First-principles data

Q: What does PET-OMAD-S (machine-learned potential) give for Lu_Y (next to 3 S, 1 Se and 2 Si) in Y₄SiSeS₂ (P2/m) (on 1 of 16 sublattice sites)?
A: The substitution energy is 0.62 eV.

Q: What does r²SCAN give for Pb4SSeTe2 (Pmmm)?
A: The lattice constant a is 4.473 Å, the lattice constant b is 6.335 Å, the lattice constant c is 8.954 Å, the density is 7.821 g/cm³, the mean distance to the nearest neighbour is 3.145 Å and the mean distance from Pb to its 6 nearest neighbours is 3.166 Å.

Task: estimate the sX-LDA result for a NaBH₄(0 0 1) slab (P4₂/nmc) (film 11.6 angstroms in thickness) (remark: doubtful: it includes the strain energy of another functional's geometry).
Answer: surface energy 0.24 J/m²

Task: estimate the MN15-L result for TaSn₃SSe₇ (Pm).
Answer: density of states within about 0.4 eV of the Fermi level 0.179 states/eV per atom